Calculated properties

Crystal, Symmetry, Case, Theory, Result
AlCuHf, "P4/nmm, #129", -, optPBE-vdW, electronic DOS in a window of about ±0.2 eV centered on the Fermi energy 0.640 states/eV per atom
CuGeSbTe, "R3m, #160", +3.6% shear strain between [0001] and [11-20], LDA, electronic DOS in a window of about ±0.2 eV centered on the Fermi energy 0.215 states/eV per atom; Fermi velocity averaged over the Fermi surface 4.945 10⁵ m/s; energy difference ΔE with respect to the unstrained lattice 2.480 meV atom⁻¹; shear stress 0.825 GPa